[rev-vdW-DF2//r2SCAN+rVV10] Hf(NEt2)4 adsorbed on amorphous Al2O3 with 7.2 OH per nm², coverage 0.45 per nm², reacted: HfC16H41N4 (with H from the surface, on O) (remark: not checked against measurements; one small patch, and a learned potential made the glass; the surface is metastable, as it has a lower form; other products may be lower): reactive adsorption energy from the gas (negative if exothermic) = -2.20 eV
[ωB97M-V without VV10//ωB97X-D3(BJ)] gaseous CuCl(CO), name: carbonylchlorocopper: dipole moment = 5.18 D
[r2SCAN meta-GGA] Mo substituting for Si at the coincidence interface of tetragonal MoSi2(110) with TiN(001), substituting on the most open Si site, one antisite atom per 1.06 nm², matched at 6:12 surface cells, rotated by 1.7°, TiN strained by 2.7% and -3.8% (remark: not checked against measurements; an idealized interface, with no sites tried inside the TiN): segregation energy from a substitutional site in bulk MoSi2 (negative if bound) = -3.27 eV
[RPBE//r2SCAN+rVV10] bare Mo(110) facet, reaction EtSH → SEt* + H* (dissociative adsorption), A = 1.12 nm² per surface cell (remark: not checked against measurements): adsorption energy before reaction (negative if bound) = -0.87 eV, reaction energy (from the separated reactants to the product) = -2.45 eV
[r2SCAN meta-GGA] Ir [#225], freestanding [111]-oriented nanowire, 0.92 nm in diameter,, 31-atom repeat unit (remark: not checked against measurements; magnetic here, unlike the bulk, perhaps spuriously): excess energy over the bulk crystal (0 K) = 1.315 eV/atom, excess energy per nominal surface area (0 K) = 3.39 J/m²
[ωB97M-V//ωB97X-D3(BJ)] the gas-phase insertion ZnCl2 + SiCl2 → Zn(SiCl3)Cl: reaction enthalpy at 298 K = -135.8 kJ/mol, Gibbs energy of reaction at 100 °C and 1 bar = -76.8 kJ/mol, Gibbs energy of reaction at 200 °C and 1 bar = -60.4 kJ/mol, Gibbs energy of reaction at 300 °C and 1 bar = -44.1 kJ/mol, Gibbs energy of reaction at 400 °C and 1 bar = -27.7 kJ/mol
[LAK on r2SCAN+rVV10 geometries] P-substituted 2H-WS2 (P63/mmc, 2.08% of S replaced, N_P = 7.7×10²⁰ cm⁻³), ordered uncharged dopants in a bulk layered crystal, r2SCAN+rVV10-optimized lattice of the undoped material, spin-orbit effects ignored (remark: the same calculation in HSE06 missed its lab check): optical effective mass (undoped host with as many holes in rigid bands) = 0.776 m_e, unscreened plasma energy (undoped host with as many holes in rigid bands) = 1.17 eV
[r2SCAN on r2SCAN+rVV10 geometries] clean amorphous InGaZnO4, C atom (bonded to 3 H and C; 0.7 Å above the adsorbate-free surface's top heavy atom) of intact adsorbed AlEt3, surface coverage 0.86 nm⁻² (remark: one small patch, and a learned potential made the glass; at best metastable, as a reacted form is lower): Bader charge of C (ground state) = 0.01 e, Bader charge of C (with the core hole, counting its charge) = -1.08 e, adsorbate's gain of Bader electrons with the core hole (which overstates the charge transfer) = 0.17